{"formula": "orthorhombic As2Cs2Sn", "sg": "Ibam", "xc": "DFT-PBEsol", "hole effective mass (harmonic mean over directions) [m0]": 0.857}